Computed values

formula; case; method; remark; ¹¹⁵In nuclear quadrupole coupling constant (C_Q) [MHz]
amorphous InGaZnO4; "In atom (bonded to 6 O; 3.94 Å from the defect) at an O vacancy holding one H (charge -1; as H on metal; the missing O was bonded to 1 Ga and 3 Zn; nearest metals Zn at 1.8 Å, Zn at 1.9 Å, Zn at 2.0 Å, Ga at 3.0 Å and In at 3.3 Å)"; HSE06 on r²SCAN geometries; "such values missed their lab check, which had only other elements; a learned potential made the glass; it may ionize in a larger cell; metals trap two of the electrons, and in HSE06 such forms are almost never as stable as charge +1"; 165